Computed values

SrRuF6 (C2) / r2SCAN / C11: 87.1 GPa / C12: 29.9 GPa / C13: 31.1 GPa / C22: 45.9 GPa / C23: 35.5 GPa / C33: 71.1 GPa
ScAg4Zn5 (P4/mmm) / r2SCAN / C11: 116 GPa / C12: 91.3 GPa / C13: 92.3 GPa / C33: 118 GPa / C44: 62.6 GPa / C66: 63.2 GPa
Ni3Si4 (R-3m) / r2SCAN / C11: 250 GPa / C12: 176 GPa / C13: 92.1 GPa / C33: 352 GPa / C44: 99.5 GPa / C14: 14.5 GPa
CuSbSe (Pmn21) / r2SCAN / C44: 31.0 GPa / C55: 25.1 GPa / C66: 17.3 GPa
CaCr2HfO6 (R3) / r²SCAN+U / C11: 331 GPa / C12: 159 GPa / C13: 113 GPa / C33: 214 GPa / C44: 99.1 GPa / C14: -8.1 GPa
VMo (Cmmm) / r2SCAN / C11: 403 GPa / C12: 154 GPa / C13: 156 GPa / C22: 323 GPa / C23: 210 GPa / C33: 344 GPa
Ag3PtRh3O8 (C2/m) / r2SCAN / C44: 8.6 GPa / C55: 7.2 GPa / C66: 67.5 GPa / C15: -3.0 GPa / C25: 1.2 GPa / C35: -1.1 GPa
Y2CoNiGa4 (Amm2) / r2SCAN / C11: 163 GPa / C12: 106 GPa / C13: 49.6 GPa / C22: 167 GPa / C23: 64.9 GPa / C33: 130 GPa